Simulation summary

compound, symmetry, system, measured, functional, result
Lu3O4, Pnma, -, -, r2SCAN meta-GGA, net magnetic moment μ 0.00 μB/atom
LiBa2BrO6, P-3m1, -, -, r2SCAN meta-GGA, net magnetic moment μ 0.00 μB/atom
CuIr2O5, P2/m, -, -, r2SCAN meta-GGA, density ρ 10.09 g/cm^3; formation energy ΔEcp relative to the most competing phases 54 meV per atom; E_coh 4.89 eV atom⁻¹; DOS(EF) 0.46 per eV per atom
BeF6Mn2, I41/acd, -, -, r²SCAN+U, volume 10.5 Å³/atom
Ge5OSe4, P-3, -, -, r²SCAN+rVV10, volume 22.3 Å³/atom
FO9Se2YZr5, Pmm2, -, -, r2SCAN meta-GGA, density ρ 5.87 g/cm^3; formation energy ΔEcp relative to the most competing phases 64 meV per atom; E_coh 6.97 eV atom⁻¹
B2MgO4, I422, -, -, r2SCAN meta-GGA, density ρ 3.18 g/cm^3; formation energy ΔEcp relative to the most competing phases 225 meV per atom; E_coh 6.17 eV atom⁻¹
ZnB2O4, R-3, no spin, ZnB2O4 (phase not stated): density = 4.2 g/cm³ (single crystal), r²SCAN+U, density ρ 4.25 g/cm^3
cubic Br3CsSn, -, -, -, r2SCAN meta-GGA, density ρ 4.13 g/cm^3; formation energy ΔEcp relative to the most competing phases -2 meV per atom; E_coh 2.94 eV atom⁻¹
Fe2NaO6Sb, Pbcm, -, -, r²SCAN+U, K0 150 GPa
P2S6Ti, Fdd2, -, -, HSE06 hybrid DFT, calculated lowest direct bandgap 2.41 eV
NO5ScY2Zr, P1, -, -, HSE06 hybrid DFT, calculated lowest direct bandgap 4.87 eV